We ran PBEsol on the coincidence interface of Al3Sc(111) with Si-terminated 3C-SiC(111) (commensurate 4:13 interface supercell, rotated 13.9°, SiC strained 4.1%/4.1%) (remark: not checked against measurements; an idealized interface; the partner is strained, as a thick film wouldn't be) and found that its energy per unit area to cleave the Al3Sc just behind its interfacial layer is 2.42 J m⁻².

When the coincidence interface of Al3Sc(111) with Ti(0001) (1:4 coincidence cell, rotation angle 0°, Ti strained by -1.6% and -1.6%) is calculated with r2SCAN (remark: not checked against measurements; an idealized interface), the energy per unit area to cleave the Al3Sc just behind its interfacial layer is 2.60 J m⁻².

We ran RPBE on the coincidence interface of Al3Sc(111) with N-terminated WC-type TaN(0001) (matched at 1:4 surface cells, rotated by 0°, TaN strained by -1.6% and -1.6%) (remark: not checked against measurements; an idealized interface) and found that its energy per unit area to cleave the Al3Sc just behind its interfacial layer is 2.15 J m⁻².

When the coincidence interface of Al3Sc(111) with N-terminated TiN(111) (matched at 1:4 surface cells, rotated by 0°, TiN strained by -3.4% and -3.4%) is calculated with RPBE (remark: not checked against measurements; an idealized interface; the partner is strained, as a thick film wouldn't be), the energy per unit area to cleave the Al3Sc just behind its interfacial layer is 2.20 J m⁻².